First-principles data

BEEF-vdW on rescaled rev-vdW-DF2 geometries gives substitutional Pd on one Si site 3.2 Å below the Si-terminated Mo3Si(110) surface (remark: the same calculation in rev-vdW-DF2 missed its lab check on pure metals) an energy to replace one silicon atom with palladium using the elemental solids as reservoirs of 1.51 eV.

transition-state theory on PBEsol with r2SCAN+rVV10's prefactor predicts that Ni single adatom on one-layer WS2, 1.5% biaxial stretch (remark: the same calculation in r2SCAN+rVV10 missed its lab check on barriers) has a rate constant k_hop(25 °C) per path, easiest direction of 0.0011 s⁻¹, a rate constant k_hop(100 °C) per path, easiest direction of 1.5 s⁻¹, a rate constant k_hop(250 °C) per path, easiest direction of 5900 s⁻¹ and a rate constant k_hop(400 °C) per path, easiest direction of 580000 s⁻¹.

transition-state theory on r2SCAN+rVV10 gives Ni/Ir(111) (single adatom, B step, triangular microfacet) (remark: this method missed its lab check on barriers; the search for paths was incomplete; a saddle lies slightly off the traced path; the prefactor is assumed, and may be tenfold off) an exchange rate per path for step descent at 25 °C of 0.00064 s⁻¹, an exchange rate per path for step descent at 100 °C of 0.89 s⁻¹, an exchange rate per path for step descent at 250 °C of 3400 s⁻¹ and an exchange rate per path for step descent at 400 °C of 330000 s⁻¹.

DFT-r2SCAN predicts that an O atom (bonded to 1 In and 2 Zn; 3.41 Å from the defect) at an O vacancy with one H 2.0 Å away (charge -1; as H on metal; the missing O was bonded to 1 In and 3 Zn; the metals nearest to the vacant site are In at 1.6 Å, Zn at 1.9 Å, Zn at 2.1 Å, Zn at 2.6 Å and Zn at 3.3 Å) in a-In-Zn-O (cation ratio In:Zn = 1:1) (remark: not checked against measurements; a learned potential made the glass; it may ionize in a larger cell; metals trap two of the electrons, and in HSE06 such forms are almost never as stable as charge +1; without the cell's charged background, about 0.2 eV higher per unit of positive charge; with the core hole its sign may differ) has an O 1s BE shift (initial state only) vs. mean O BE of the defect-free film of -0.59 eV and an initial-state O 1s core-level binding energy shift relative to the same atom in the defect-free structure of -0.12 eV.

harmonic transition-state theory on rev-vdW-DF2 gives dissociation of adsorbed CH3N(CH3)CH2CH2 into CH3N(CH3)CHCH2* and H* on Al-terminated Ni2Al3(10-11) (remark: this method missed its lab check on barriers; the barrier may be too low, as DFT didn't follow the whole path) a base-10 logarithm of the forward reaction rate constant in s⁻¹ at 200 °C of 1.8, a base-10 logarithm of the forward reaction rate constant in s⁻¹ at 300 °C of 4.1, a base-10 logarithm of the forward reaction rate constant in s⁻¹ at 400 °C of 5.7 and a log10 of the reverse rate constant in s⁻¹ at 300 °C, per site at unit coverages of 2.2.

DFT (LDA) gives a (100) superlattice of anatase TiO2 and SiO2 (2 and 2 cation planes in turn, stress-free, space group P2/m, the ideal anatase cell's axes, single domain at 0 K and fixed strain) (remark: the same calculation in r2SCAN+rVV10 missed its lab check) a mean zero-frequency dielectric permittivity ε(0) of 15.8, an out-of-plane εs of 11.7, an εs along a of 11.7, a total (electronic + ionic) dielectric constant along b of 21.8 and a c-axis static dielectric constant of 14.1.

DFT-HSE06 gives tantalum at the gallium position in zinc blende gallium monoarsenide (space group F-43m) (charge +1, spin 1/2, about D2d symmetry, nucleus: As with 4 Ga at 2.44 to 2.46 Å, 6.2 Å from the atom with the most spin, mean of 8 alike) (remark: the isotropic part lacks core polarization; in a test radical the isotropic part was over 25% off the all-electron value) an arsenic-75 hyperfine tensor eigenvalue with the smallest absolute value of 5.05 MHz, an arsenic-75 hyperfine tensor eigenvalue with the middle absolute value of 5.25 MHz and a largest-magnitude principal value of the ⁷⁵As hyperfine tensor of 7.06 MHz.

r2SCAN with half a core hole predicts that the O atom (of those within 4 Å) whose 1s level changes most at an O vacancy (charge 0) in a-InGaZnO (In:Ga:Zn = 2:1:3) (remark: such values missed their lab check; a learned potential made the glass; some sites may ionize in a larger cell; some sites include a lasting rearrangement of the glass) has a ⟨E_onset⟩ of the O K edge (mean of 27 sites, σ_abs = 0.25 Mb, broadening 1 eV, aligned to exp. ZnO peak) of 531.36 eV, a 27-site minimum of the O K-shell photoabsorption threshold Eth (0.25 Mb crossing, 1 eV smearing, calibrated to the experimental ZnO peak position) of 530.27 eV, a max E_onset of the O K edge (27 sites, σ_abs = 0.25 Mb, broadening 1 eV, aligned to exp. ZnO peak) of 532.02 eV, a standard deviation (1σ) of the O K-edge absorption onset over 27 sites of 0.45 eV, an onset energy of oxygen K-shell absorption (0.25 Mb crossing, 1 eV spectral broadening, calibrated with the measured ZnO peak, average of the 3 atoms with bonds to 2 In and 1 Ga) of 531.66 eV and an onset energy of oxygen K-shell absorption (0.25 Mb crossing, 1 eV spectral broadening, calibrated with the measured ZnO peak, average of the 4 atoms with bonds to 2 In and 2 Zn) of 530.95 eV.

r2SCAN+rVV10 gives an MFM capacitor at V = 0 (film: Pca21 HfO2 (111), both electrodes: Ru (0001)) (6 cation planes thick, hcp Ru strained to fit the film, abrupt single-domain model, polarization counted from cubic fluorite, with 1/2 N added for each outermost cation at its top interface, polarized away from the top interface, at the interface that the polarization points away from) (remark: not checked against measurements) a distance between the film's outermost cation plane and the first electrode plane of 3.09 angstrom, a buckling of the first electrode layer of 0.27 angstrom, an area-normalized Bader charge of the adjacent half-electrode of 5.13 e/nm², an average atoms-in-molecules (AIM) charge q(N) of the film's outermost nitrogen of -1.00 e, an average atoms-in-molecules (AIM) charge q(O) of the film's outermost oxygen of -1.24 e and a furthest extent of the film's nitrogen beyond its last cation layer towards the electrode of 2.08 angstrom.

RPBE//r2SCAN+rVV10 gives the etch step *OH + *OH → *O + H2O(g) (H2O forming from OH and a neighbouring OH; once the site has reacted with 2 HBr) on bare hex-La2O3(0001) (computational cell spanning 1.20 nm² in the surface plane) (remark: not checked against measurements; includes a rearrangement after desorption; the product is barely a minimum) an E_des of the gaseous product of -0.08 eV.

DFT-PBEsol predicts that interphase-boundary diffusion of Ge along coincidence-matched Rh(111)/O-terminated α-quartz SiO2(0001) (13:4 coincidence cell, rotation angle 13.9°, SiO2 strained by -1.5% and -1.5%) (remark: the same calculation in r2SCAN missed its lab check; an idealized interface; metastable, as the host can rebuild around the defect) has a migration activation energy Em of interstitial(cy) Ge parallel to [-101] of 1.36 eV and a migration activation energy Em of interstitial(cy) Ge parallel to [1-21] of 1.36 eV.

r2SCAN ΔSCF on r2SCAN+rVV10 geometries predicts that a surface O atom (bonded to 3 Hf, and to Si of the adsorbate; 1.4 Å below the adsorbate-free surface's top heavy atom) beside reacted SiCl4 (split into Cl3Si (on Hf and O) and Cl (with no bond to the surface)) on hydroxylated (-111) facet of m-HfO2 bearing 2.3 terminal and 2.3 bridging OH groups plus 2.3 adsorbed H2O per nm² (θ = 0.76 nm⁻²) (remark: its lab check passed, but had no case like this; other products may be lower) has an O 1s BE (vs. E_vac of the adsorbate-free surface, one-point calibration to experiment) of 535.42 eV, a binding energy offset of the oxygen 1s photoemission peak from the substrate's own peak of 0.68 eV, an O 1s initial-state shift vs. the substrate line of 0.44 eV and an O 1s final-state shift vs. the substrate line of 0.24 eV.

PBEsol ΔSCF on r2SCAN geometries gives aluminum at the gallium position complexed with tin at the gallium position in monoclinic gallium sesquioxide (charge +1, on the Ga site with 6 O at 1.94 to 2.07 Å, atom: Al with 6 O at 1.86 to 2.05 Å, part of the defect) (remark: such values missed their lab check, which had only other elements) an Al 2p binding energy minus that of aluminum substituting for gallium in charge state 0 of 0.45 eV.

rev-vdW-DF2 on r2SCAN+rVV10 geometries predicts that one N atom on free-standing monolayer h-BN with a single B vacancy whose 3 rim atoms are replaced by O (remark: r2SCAN+rVV10 missed the one such barrier measured; the highest hop lies on one face, not in the crossing; the atom probably desorbs more easily than it passes; the top is a crossing of two spin states, not a saddle; changing places with one of the sheet's atoms may be far easier; a lower state that displaces an atom of the sheet isn't counted; partly strain, at r2SCAN+rVV10's lattice constant) has an E_pen from the most stable site of 1.37 eV.

DFT-r2SCAN gives copper diffusion by exchange with a vacancy in zirconium disilicide (ZrSi2) (space group Cmcm) (on Zr's site, paired with a Zr vacancy, axes c < a < b) a net atomic charge of Cu from Bader analysis, lowest-energy state of -0.73 e, a Cu magnetic moment in the lowest-energy configuration of 0 μ_B, a relaxation volume Ω_rel of the lowest-energy state of -4.6 Å^3, a shortest Cu-Si distance in the lowest-energy state of 2.26 angstrom and a shortest Cu-Zr distance in the lowest-energy state of 2.88 angstrom.

r2SCAN+rVV10 predicts that a gain peak (mostly the umbrella of CH3 bonded to Si) in the infrared difference spectrum (after less before, reacting groups only, field normal to the surface, 20 cm-1 line width) of the step SiMe3(NMe2) → SiMe3* + NMe2* on bare (10-10) surface of GaN (cell covering 1.0 square nanometres) (remark: the product may have lower forms) has a harmonic vibrational wavenumber ν̃ of 1268 cm-1.

r2SCAN on HSE06 geometries predicts that Al on Ti's site next to F on O's site in rutile TiO2 (space group P42/mnm) (charge -1, spin 1/2, about C1 symmetry, nucleus: Ti with 6 O at 1.92 to 2.00 Å, 3.57 Å from the atom with the most spin, mean of 2 alike) (remark: hardly checked against measurements for such a metal; much of the isotropic part may be the PAW potential's error; the orbital term is left out, and may be large; in a test radical the isotropic part was over 25% off the all-electron value) has an isotropic part of the ⁴⁷Ti hyperfine tensor of -1.50 MHz.

DFT-r2SCAN gives a Ga atom (bonded to 4 O; 2.83 Å from the defect) at an O vacancy (charge +2; the missing O was bonded to 1 In, 2 Ga and 1 Zn; nearest metals In at 2.4 Å, Ga at 2.5 Å, Zn at 2.7 Å, Ga at 2.8 Å and Zn at 3.2 Å) in a-InGaZnO (In:Ga:Zn = 1:4:1) (remark: not checked against measurements; a learned potential made the glass; includes a lasting rearrangement of the glass; without the cell's charged background, about 0.2 eV higher per unit of positive charge; with the core hole its sign may differ) a Ga 1s BE shift (initial state only) vs. mean Ga BE of the defect-free film of 0.18 eV and an initial-state Ga 1s core-level binding energy shift relative to the same atom in the defect-free structure of -0.01 eV.

rev-vdW-DF2 predicts that the reaction AlCpCl2* → AlCl2* + (Cp)* on Al/Cu-terminated θ-CuAl2(101) (remark: this method puts whole depositions too far uphill) has an energy of reaction with all species adsorbed separately of 0.21 eV.

DFT-HSE06 gives palladium at the aluminum position in wurtzite aluminium nitride (N↑ − N↓ equivalent to 2 μB at q = -1 and 1 μB at q = -2) an E(-/2-) - E_VBM of 3.50 eV and an E_CBM - E(-/2-) of 2.09 eV.

rev-vdW-DF2 predicts that the reaction Pt(acac)2* + H* → Pt(acac)* + Hacac* on Pt(111) (Hacac: acetylacetone (enol), acac: acetylacetonate) (remark: the saddle is only one stage's, and another may be higher; DFT didn't follow the whole path) has a stretched Pt-O bond length in the TS geometry (bond breaking) of 2.02 angstrom, an O-H bond length in the transition state (forming bond) of 1.28 angstrom, an absolute value of the transition-state imaginary frequency, frozen slab of 1027 cm-1, a transition-state net Bader charge of the adsorbate of 0.50 e and a ZPE(TS) − ZPE(reactant state) of -0.06 eV.

r2SCAN+rVV10 predicts that Ti-doped antipolar orthorhombic Pbca Hf0.5Zr0.5O2 with 12.5% of the cation sites occupied by Ti (in-plane lattice fixed to the polar phase's (001) plane at 0% biaxial strain, most stable orientation of this phase, one Hf14Zr14Ti4O64 special quasirandom structure) (remark: not checked against measurements) has a ΔE relative to the polar Pca2_1 film of -8.4 meV per formula unit.

rev-vdW-DF2 gives the transition state for N penetration into the Ru(10-10) surface (10.1 atoms of N per nm² adsorbed (7 per cell), weakest-bound atom between its most favourable site at most 2.15 Å below the surface and its most favourable site 2.15–4.3 Å below, the others remaining on the surface) (remark: the saddle leads to a state with another adatom moved) a maximum host-atom displacement induced by all N atoms in the cell of 0.48 angstrom and a host deformation energy E_def (per cell, all N atoms combined) of 3.23 eV.

DFT-HSE06 gives a Ti vacancy in a stack of monoclinic HfO2(010) between TiN(001) electrodes with 7.5 more O per nm² (depth in electrode 4.4 Å (from interface 1), coordination 6 N, sheet density 9.4×10¹³ cm⁻²) (remark: one site in one model; far spins add noise; a hybrid's energy for a metal is a doubtful reference; not checked against measurements) a formation energy at the electrode Fermi level, referenced to hcp Ti of 3.56 eV.

HSE06 on r2SCAN+rVV10 geometries gives (Ba, Nb) co-doped monoclinic Hf0.5Zr0.5O2 (P21/c) with 6.25% Ba and 12.5% Nb on the cation sites (zero stress, one Hf13Zr13Nb4Ba2O64 special quasirandom structure (SQS)) (remark: not checked against measurements; the monoclinic phase is strongly distorted) an energy difference from the polar Pca2_1 phase, E − E(Pca2_1) of -85.4 meV per formula unit.

LAK on r2SCAN geometries gives an O atom (bonded to 2 In and 1 Ga; 3.04 Å from the defect) at an O vacancy with one H 3.9 Å away (charge -1; as H on metal; the missing O was bonded to 2 In and 1 Ga; the metals nearest to the vacant site are In at 1.6 Å, In at 2.0 Å, In at 2.9 Å, In at 3.5 Å and Ga at 3.5 Å) in low-density a-InGaZnO4 (ρ = 5.24 g/cm³) (remark: such values missed their lab check; a learned potential made the glass; metals trap two of the electrons, and in HSE06 such forms are almost never as stable as charge +1) a nuclear quadrupole coupling constant C_Q of ¹⁷O of 3.41 MHz.

r2SCAN ΔSCF predicts that a Ga atom (with a share of the trapped electrons; neighbours O at 1.90, 1.92 and 1.94 Å; nearest metal In at 2.65 Å; 1.74 Å from the defect) at an O vacancy with one H 3.2 Å away (charge -1; as H on metal; the missing O was bonded to 1 In and 2 Ga; the metals nearest to the vacant site are In at 1.7 Å, Ga at 1.7 Å, Ga at 2.2 Å, Ga at 2.6 Å and Ga at 3.5 Å) in a-In-Ga-O (cation ratio In:Ga = 1:1) (remark: not checked against measurements; a learned potential made the glass; metals trap two of the electrons, and in HSE06 such forms are almost never as stable as charge +1; includes a lasting rearrangement of the glass; without the cell's charged background, about 0.2 eV higher per unit of positive charge) has a Ga 2p BE shift vs. mean Ga BE of the defect-free film of -0.53 eV.

optB86b-vdW on r2SCAN geometries gives Sb migration by the vacancy mechanism in TiC (space group Fm-3m) (on Ti's site, paired with a vacancy of Ti) (remark: not checked against measurements) a solute–vacancy binding enthalpy at 0 K (positive when the pair is bound) of 1.74 eV.

DFT-r2SCAN predicts that an O atom (bonded to 2 Ga and 1 Zn; 3.81 Å from the defect) at interstitial H (charge -1; as a hydroxyl; nearest metals Zn at 2.6 Å, Zn at 2.7 Å, Ga at 2.7 Å, In at 2.8 Å and Ga at 2.9 Å) in a-InGaZnO (In:Ga:Zn = 1:3:2) (remark: not checked against measurements; a learned potential made the glass; metals trap two of the electrons, and in HSE06 such forms are almost never as stable as charge +1; without the cell's charged background, about 0.2 eV higher per unit of positive charge; with the core hole its sign may differ) has an O 1s BE shift (initial state only) vs. mean O BE of the defect-free film of -0.45 eV and an initial-state O 1s core-level binding energy shift relative to the same atom in the defect-free structure of 0.08 eV.

PBEsol on HSE06 geometries gives carbon at the oxygen position complexed with magnesium at the hafnium position in hafnium zirconate (HfZrO4) (space group Pc) (polar orthorhombic phase, alternating Hf/Zr (001) layers, charge state +1, S = 1/2, O site coordinated by 2 Hf and 1 Zr (average distance 2.11 Å), approximately C1 symmetry) (remark: this charge is never the stable one) a net unpaired spin on all carbon atoms combined of 0.49 electrons, a net unpaired spin on all hafnium atoms combined of 0.08 electrons, a net unpaired spin on all magnesium atoms combined of 0.02 electrons, a net unpaired spin on all oxygen atoms combined of 0.33 electrons and a net unpaired spin on all zirconium atoms combined of 0.09 electrons.

r2SCAN+rVV10 gives the etch step (*Si)3Si(CH3) + HCl(g) → (*Si)3SiCl + CH4(g) (HCl replacing CH3) on CH3-terminated Si(111) (one CH3 per top-layer Si) (computational cell spanning 1.15 nm² in the surface plane) (remark: not checked against measurements) an adsorption energy ΔE_ads of the unreacted species (more negative = more strongly bound) of -0.15 eV, an E(separated products) − E(separated reactants) of -1.30 eV, a final-state energy relative to the separated reactants (products still adsorbed) of -1.40 eV and an E_des of the gaseous product of 0.10 eV.

transition-state theory on PBEsol predicts that a single Zr adatom at a close-packed step of V(110) (remark: the same calculation in r2SCAN+rVV10 missed its lab check on barriers) has a jump rate per path over the step edge to the lower terrace at 25 °C of 6.3e-09 s⁻¹, a jump rate per path over the step edge to the lower terrace at 100 °C of 8.4e-05 s⁻¹, a jump rate per path over the step edge to the lower terrace at 250 °C of 4.2 s⁻¹ and a jump rate per path over the step edge to the lower terrace at 400 °C of 1700 s⁻¹.